Simulation summary

1. gallium aluminum nitride (GaAlN2) [No. 156], biaxial ε_∥ = +1.5%, (0001) plane: TPSS calculated VBM–CBM gap 2.52 eV
2. SiC7 [P-43m], +2.4% biaxial strain in the (001) plane, other dimensions held: HSE calculated VBM–CBM gap 3.28 eV
3. quartz-type beryllium fluoride [No. 152]: LDA calculated VBM–CBM gap 7.98 eV
4. BaNCSCl [No. 11], uniaxial [010] strain of +3%, laterally clamped: mBJ calculated VBM–CBM gap 5.08 eV
5. TaNb3C2N2 [No. 139], biaxial ε_∥ = -1.5%, (001) plane: LDA (VWN) calculated VBM–CBM gap 0.00 eV
6. TiGeCSi [No. 156]: GGA-PBE calculated VBM–CBM gap 0.00 eV
7. pyrochlore Y2Mn2O7: HSE03 calculated VBM–CBM gap 2.58 eV
8. GeSi4C5 [No. 8], biaxial ε_∥ = +3%, (100) plane: GGA-PBE calculated VBM–CBM gap 0.00 eV
9. cadmium zinc fluoride (CdZnF4), 2D slab: LAK calculated VBM–CBM gap 4.67 eV
10. Al3BSb4 [No. 215], uniaxial strain ∥ [001]: -1%: GGA-PBE calculated VBM–CBM gap 0.00 eV
11. Ti2Mo3Ni [Cm], at 6 GPa: GGA-PBEsol calculated VBM–CBM gap 0.00 eV
12. BaSrSnTiO6 [Pmm2]: TPSS calculated VBM–CBM gap 2.79 eV